First-principles data

amorphous HfO2 with 6.7 OH per nm², reaction O-[C3H9Si]* + ZnEt2 → O-ZnEt* + [C3H9Si]Et (ZnEt2 = diethylzinc) at a full inhibitor layer of (dimethylamino)trimethylsilane (bound by SiMe3(NMe2) + H* → SiC3H9* + C2H7N; 2.5 per nm²), less one molecule per cell,, 1.19 nm² cell, gas at 10 Pa
functional: transition-state theory on ωB97M-V//r²SCAN+rVV10
remark: not checked against measurements; one patch of a glass that a learned potential made; with estimated vibrations
log10 of the net rate per site in s⁻¹, ignoring competing reactions (150 °C): -13.9
log10 of the net rate per site in s⁻¹, ignoring competing reactions (250 °C): -11.4
log10 of the net rate per site in s⁻¹, ignoring competing reactions (350 °C): -9.7

clean TiN(100), reaction GaMe3 → GaMe2* + Me* (GaMe3 = trimethylgallium) at a full inhibitor layer of butanethiol (bound by BuSH → C4H9S* + ½ H2; 5.6 per nm²), simulation cell cross-section 1.78 nm²
functional: optB88-vdW//r²SCAN+rVV10
remark: not checked against measurements; from a constrained structure, not a true saddle; the inhibitors move aside, over an unknown barrier; the reference layer relaxed to a lower form
transition-state energy (relative to the separated reactants): 3.30 eV
shift of the transition-state energy by the inhibitor (inhibited less uninhibited surface, each at its best site): 3.36 eV

clean (110) facet of W, reaction [C6H5O]* + HfCl4 → Cl* + [C6H5O]HfCl3* at a full inhibitor layer of phenol (bound by phenol → C6H5O* + ½ H2; 2.7 per nm²), simulation cell cross-section 1.48 nm²
functional: optB88-vdW//r²SCAN+rVV10
remark: not checked against measurements
reaction energy (from the separated reactants to the adsorbed products): -1.43 eV

α-cristobalite SiO2(101) with 4.9 Cl per nm², reaction MoOCl4 → MoOCl4* (with its Mo=O added across a bond of the surface's Si, which opens), 1.63 nm² cell, gas at 10 Pa
functional: transition-state theory on rev-vdW-DF2//r²SCAN+rVV10
remark: this method missed its lab check on sticking probabilities; with estimated vibrations
log10 of the rate constant of the reaction from the adsorbed state in s⁻¹ (250 °C): -9.9